{"formula": "TiZnAl", "sg": "No. 194", "xc": "PET-OMat-S (machine-learned potential)", "remark": "without LO-TO splitting", "maximum zone-center phonon frequency (no LO-TO splitting) [1/cm]": 344}